Ge₂SiC in P3m1, at 12 gigapascals by DFT (LDA) (remark: doubtful) → density of states within about 0.2 eV of the Fermi level 0.259 states/eV per atom